K2UGeO6 [P42/m] by DFT-r2SCAN -> Vzz(U) 83.1 ×10²¹ V/m², quadrupole asymmetry parameter for uranium 0.56, Vzz(Ge) 3.25 ×10²¹ V/m², quadrupole asymmetry parameter for germanium 0.00, magnitude of CQ(Ge) 15.4 MHz, highest ν_NQR(Ge) 2.57 MHz
orthorhombic F4 O1 Ra1 V1 [Fdd2, No. 43] by r²SCAN+U -> Vzz(O) -2.00 ×10²¹ V/m², quadrupole asymmetry parameter for oxygen 0.40, magnitude of CQ(O) 1.24 MHz, highest ν_NQR(O) 0.360 MHz
TlPb2NpBr8 [P2/m] by r²SCAN+U -> Vzz(Tl) 3.78 ×10²¹ V/m², quadrupole asymmetry parameter for thallium 0.75, Vzz(Pb) -8.49 ×10²¹ V/m², quadrupole asymmetry parameter for lead 0.49
YSeBr [Pmmn] by r²SCAN+rVV10 -> Vzz(Y) -1.51 ×10²¹ V/m², quadrupole asymmetry parameter for yttrium 0.50, Vzz(Se) 2.22 ×10²¹ V/m², quadrupole asymmetry parameter for selenium 0.39, Vzz(Br) -9.05 ×10²¹ V/m², quadrupole asymmetry parameter for bromine 0.35
tetragonal Al3 As1 Ni12 [P4/mmm, No. 123] by DFT-r2SCAN -> Vzz(As) 3.29 ×10²¹ V/m², quadrupole asymmetry parameter for arsenic 0.00, magnitude of CQ(As) 24.8 MHz, highest ν_NQR(As) 12.4 MHz
tetragonal ordered Na0.2Li0.8I [I4/mmm, No. 139] by r²SCAN+rVV10 -> Vzz(Na) 0.30 ×10²¹ V/m², quadrupole asymmetry parameter for sodium 0.00, magnitude of CQ(Na) 0.763 MHz, highest ν_NQR(Na) 0.382 MHz
monoclinic Ir1 Ni1 Se4 [C2/m, No. 12] by r²SCAN+rVV10 -> Vzz(Ni) 1.72 ×10²¹ V/m², quadrupole asymmetry parameter for nickel 0.55, magnitude of CQ(Ni) 6.72 MHz, highest ν_NQR(Ni) 3.53 MHz
cubic F12 Li3 Tl1 Zn4 [Im-3, No. 204] by DFT-r2SCAN -> Vzz(Li) 0.29 ×10²¹ V/m², quadrupole asymmetry parameter for lithium 0.11, magnitude of CQ(Li) 0.279 MHz, highest ν_NQR(Li) 0.140 MHz, Vzz(Tl) 0.00 ×10²¹ V/m², Vzz(Zn) 1.58 ×10²¹ V/m²
tetragonal Al1 C1 Co1 Fe2 [P4/mmm, No. 123] by DFT-r2SCAN -> Vzz(Al) 0.48 ×10²¹ V/m², quadrupole asymmetry parameter for aluminum 0.67, magnitude of CQ(Al) 1.72 MHz, highest ν_NQR(Al) 0.480 MHz, Vzz(C) 0.33 ×10²¹ V/m², quadrupole asymmetry parameter for carbon 0.73
monoclinic Cu1 P1 S4 [C2/c, No. 15] by r²SCAN+rVV10 -> Vzz(Cu) -6.93 ×10²¹ V/m², quadrupole asymmetry parameter for copper 0.17, magnitude of CQ(Cu) 36.9 MHz, highest ν_NQR(Cu) 18.5 MHz, Vzz(P) -0.74 ×10²¹ V/m², quadrupole asymmetry parameter for phosphorus 0.38
trigonal Gd2 I2 Pb1 [P-3m1, No. 164] by r²SCAN+rVV10 -> Vzz(I) -2.80 ×10²¹ V/m², quadrupole asymmetry parameter for iodine 0.00, magnitude of CQ(I) 46.6 MHz, highest ν_NQR(I) 14.0 MHz
MnScCl5 [C2/c] by r²SCAN+U+rVV10 -> Vzz(Mn) -2.85 ×10²¹ V/m², quadrupole asymmetry parameter for manganese 0.34, magnitude of CQ(Mn) 22.8 MHz, highest ν_NQR(Mn) 6.68 MHz, Vzz(Sc) 1.35 ×10²¹ V/m², quadrupole asymmetry parameter for scandium 0.65